reaction IrCp(CO)2(g) + 1/4 CH3OH(g) → Ir(s) + CpH(g) + 9/4 CO(g)
functional: RPBE//rev-vdW-DF2
remark: this method missed its lab check, putting depositions too far uphill
reaction energy (electronic): 1.60 eV
free energy change of the reaction at 200 °C, 1 bar of each gas: 0.06 eV
free energy change of the reaction at 300 °C, 1 bar of each gas: -0.22 eV
free energy change of the reaction at 400 °C, 1 bar of each gas: -0.50 eV

reaction 1/2 [RhCl(PF3)2]2(g) + 1/4 [AlH(CH3)2]2(g) → Rh(s) + 1/2 Al(CH3)Cl2(g) + 2 PF3(g) + 1/2 CH4(g)
functional: r²SCAN+rVV10//rev-vdW-DF2
remark: this method missed its lab check, putting depositions too far uphill
reaction energy (electronic): 0.31 eV
free energy change of the reaction at 200 °C, 1 bar of each gas: -1.48 eV
free energy change of the reaction at 300 °C, 1 bar of each gas: -1.83 eV
free energy change of the reaction at 400 °C, 1 bar of each gas: -2.16 eV

Mo(s) formation from Mo(CH2CHCH2)4(g) and 2 CH3CH2OH(g) with 4 CH3CHCH2(g) and 2 CH3CHO(g) as by-products
functional: RPBE//rev-vdW-DF2
remark: this method missed its lab check, putting depositions too far uphill
reaction energy (electronic): -1.81 eV
free energy change of the reaction at 200 °C, 1 bar of each gas: -5.09 eV
free energy change of the reaction at 300 °C, 1 bar of each gas: -5.71 eV
free energy change of the reaction at 400 °C, 1 bar of each gas: -6.32 eV

the reaction Mo(PF3)6(g) + Si2Cl6(g) + 3 H2(g) → MoSi2(s) + 6 PF3(g) + 6 HCl(g)
functional: rev-vdW-DF2
remark: this method missed its lab check, putting depositions too far uphill
reaction energy (electronic): 5.99 eV
free energy change of the reaction at 200 °C, 1 bar of each gas: 0.18 eV
free energy change of the reaction at 300 °C, 1 bar of each gas: -0.93 eV
free energy change of the reaction at 400 °C, 1 bar of each gas: -2.02 eV

reaction Ru(CH3)Cp(CO)2(g) + (CH3)3CNH2(g) → Ru(s) + 9/2 C2H4(g) + HCN(g) + 2 CO(g)
functional: r²SCAN+rVV10//rev-vdW-DF2
remark: this method missed its lab check, putting depositions too far uphill
reaction energy (electronic): 6.77 eV
free energy change of the reaction at 200 °C, 1 bar of each gas: 2.16 eV
free energy change of the reaction at 300 °C, 1 bar of each gas: 1.30 eV
free energy change of the reaction at 400 °C, 1 bar of each gas: 0.46 eV

reaction of gaseous Ru(CO)5 with 6 Al(C2H5)3(g) to give solid RuAl6, 9 C2H4(g), 9 C2H6(g) and 5 CO(g)
functional: RPBE//rev-vdW-DF2
remark: this method missed its lab check, putting depositions too far uphill
reaction energy (electronic): 0.45 eV
free energy change of the reaction at 200 °C, 1 bar of each gas: -9.77 eV
free energy change of the reaction at 300 °C, 1 bar of each gas: -11.76 eV
free energy change of the reaction at 400 °C, 1 bar of each gas: -13.68 eV

reaction Co(acac)2(g) + 2 SiH2Cl2(g) → CoSi2(s) + 3 C2H2(g) + 4 CO(g) + 4 H2(g) + 4 HCl(g), acac: acetylacetonate
functional: RPBE//rev-vdW-DF2
remark: this method missed its lab check, putting depositions too far uphill
reaction energy (electronic): 13.02 eV
free energy change of the reaction at 200 °C, 1 bar of each gas: 3.42 eV
free energy change of the reaction at 300 °C, 1 bar of each gas: 1.73 eV
free energy change of the reaction at 400 °C, 1 bar of each gas: 0.03 eV

reaction 2 Ni(Me-amd)2(g) + SiH2Cl2(g) → Ni2Si(s) + 3 HMe-amd(g) + CH3NCCH2(g) + HCN(g) + 2 HCl(g), HMe-amd: N,N'-dimethylacetamidine, Me-amd: N,N'-dimethylacetamidinate
functional: r²SCAN+rVV10//rev-vdW-DF2
remark: this method missed its lab check, putting depositions too far uphill
reaction energy (electronic): 1.20 eV
free energy change of the reaction at 200 °C, 1 bar of each gas: -1.84 eV
free energy change of the reaction at 300 °C, 1 bar of each gas: -2.43 eV
free energy change of the reaction at 400 °C, 1 bar of each gas: -3.02 eV

the reaction 3 Pt(CH2CHCH2)2(g) + SiH2Cl2(g) → Pt3Si(s) + 3 CH3CHCH2(g) + 3/2 C2H4(g) + 3 C2H2(g) + 2 HCl(g)
functional: RPBE//rev-vdW-DF2
remark: this method missed its lab check, putting depositions too far uphill
reaction energy (electronic): 2.42 eV
free energy change of the reaction at 200 °C, 1 bar of each gas: -2.20 eV
free energy change of the reaction at 300 °C, 1 bar of each gas: -3.08 eV
free energy change of the reaction at 400 °C, 1 bar of each gas: -3.97 eV

the reaction Ni(iPr-amd)2(g) + 2 SiH3CH3(g) → NiSi2(s) + 2 CH3CH(CH3)NC(CH3)NC(CH3)CH3(g) + 3 H2(g) + 2 CH4(g), iPr-amd: N,N'-diisopropylacetamidinate
functional: RPBE//rev-vdW-DF2
remark: this method missed its lab check, putting depositions too far uphill
reaction energy (electronic): -1.52 eV
free energy change of the reaction at 200 °C, 1 bar of each gas: -4.38 eV
free energy change of the reaction at 300 °C, 1 bar of each gas: -4.91 eV
free energy change of the reaction at 400 °C, 1 bar of each gas: -5.45 eV

the reaction RuH2(PF3)4(g) + 1/2 [Al(N(CH3)2)3]2(g) → RuAl(s) + 3/2 HN(CH3)2(g) + 4 PF3(g) + 3/2 CH3NCH2(g) + H2(g)
functional: rev-vdW-DF2
remark: this method missed its lab check, putting depositions too far uphill
reaction energy (electronic): 4.34 eV
free energy change of the reaction at 200 °C, 1 bar of each gas: -1.04 eV
free energy change of the reaction at 300 °C, 1 bar of each gas: -2.06 eV
free energy change of the reaction at 400 °C, 1 bar of each gas: -3.06 eV